Calculated properties

| formula | space group | system | observed | theory | remark | result |
|---|---|---|---|---|---|---|
| cubic magnesium germanide | - | Mg-site Te, on 1 of 32 sublattice sites | undoped Mg2Ge (antifluorite, Fm-3m): band gap 0.54 eV (298 K) | MGGAC | - | calculated largest gap near E$_{F}$ 0.702 eV; calculated ε(lowest unoccupied) − ε(highest occupied) 0.702 eV |
| TiSn$_{4}$S$_{5}$Se$_{5}$ | - | nanosheet | - | HSE03 | - | calculated largest gap near E$_{F}$ 0.815 eV; calculated ε(lowest unoccupied) − ε(highest occupied) 0.815 eV |
| In$_{2}$Al$_{8}$As$_{5}$Sb$_{5}$ | P1, #1 | - | - | HSE06 | - | calculated largest gap near E$_{F}$ 1.032 eV; calculated ε(lowest unoccupied) − ε(highest occupied) 1.032 eV |
| CaIn$_{2}$As$_{2}$O$_{7}$ | R32, #155 | As-site Ir, on 1 of 6 sublattice sites | - | HSE06 | - | calculated largest gap near E$_{F}$ 2.991 eV; calculated ε(lowest unoccupied) − ε(highest occupied) 2.991 eV |
| chalcopyrite AIS | I-42d, #122 | Ag-site Mo, on 1 of 8 sublattice sites | undoped AgInS2 (chalcopyrite, I-42d): band gap 1.9 eV | r2SCAN+rVV10 | - | calculated largest gap near E$_{F}$ 0.593 eV; calculated ε(lowest unoccupied) − ε(highest occupied) 0.000 eV |
| Pb$_{6}$CdSnS$_{8}$ | P2/m, #10 | - | - | HISS | - | calculated largest gap near E$_{F}$ 0.655 eV; calculated ε(lowest unoccupied) − ε(highest occupied) 0.655 eV |
| Cs$_{2}$GeSe$_{4}$ | C2/m, #12 | - | - | B3LYP | - | calculated largest gap near E$_{F}$ 2.989 eV; calculated ε(lowest unoccupied) − ε(highest occupied) 2.989 eV |
| HgC$_{4}$N$_{2}$H$_{4}$Br$_{2}$ | C2/m, #12 | neutral H monovacancy, 26-atom host supercell | - | evGW0@r2SCAN | - | calculated largest gap near E$_{F}$ 3.652 eV; calculated ε(lowest unoccupied) − ε(highest occupied) 3.652 eV |
| cotunnite (PbCl2) | Pnma | Ga substituting for Pb, 1 in 8 | undoped PbCl2 (orthorhombic, Pnma): band gap 4.86 eV (5 K, from n=1 and n=2 excitons, assumed hydrogenic, exciton series) | HSE06 | - | calculated largest gap near E$_{F}$ 1.792 eV; calculated ε(lowest unoccupied) − ε(highest occupied) 1.719 eV; total magnetic moment per cell 1 μ_B; max. atomic spin moment m$_{s}$ 0.432 μ_B |
| Cs$_{2}$CoS$_{2}$F | P-3m1, #164 | - | - | GW (G0W0@r2SCAN) | - | calculated largest gap near E$_{F}$ 1.723 eV; calculated ε(lowest unoccupied) − ε(highest occupied) 1.723 eV |
| AgNCO | R-3 | Cd substituting for Ag, 8.33% Cd | - | WC | - | calculated largest gap near E$_{F}$ 1.422 eV; calculated ε(lowest unoccupied) − ε(highest occupied) 0.195 eV |
| monoclinic indium vanadate | C2/m, #12 | In-site Au (site 1 of 2), on 1 of 4 sublattice sites | - | WC | doubtful | calculated largest gap near E$_{F}$ 1.789 eV |
| Y$_{7}$FeI$_{12}$ | R-3, #148 | Y-site Ti (6-fold site), on 1 of 14 sublattice sites | - | r2SCAN0 | - | calculated largest gap near E$_{F}$ 1.070 eV; calculated ε(lowest unoccupied) − ε(highest occupied) 1.070 eV; total magnetic moment per cell 1 μ_B; max. atomic spin moment m$_{s}$ 2.186 μ_B |
| beta-TaNO | P2$_{1}$/c, #14 | - | band gap 2.5 eV | DSH | - | calculated largest gap near E$_{F}$ 3.175 eV; calculated ε(lowest unoccupied) − ε(highest occupied) 3.175 eV |
| K$_{2}$Cu$_{2}$GeS$_{4}$ | P2/c, #13 | - | K2Cu2GeS4 (monoclinic): band gap 2.3 eV (single crystal) | r2SCANh | - | calculated largest gap near E$_{F}$ 2.462 eV; calculated ε(lowest unoccupied) − ε(highest occupied) 2.462 eV |
| ZrTi$_{3}$O$_{8}$ | P-4m2, #115 | neutral Ti monovacancy (site 1 of 2), 48-atom host supercell | - | HSE06 | doubtful | calculated largest gap near E$_{F}$ 1.057 eV |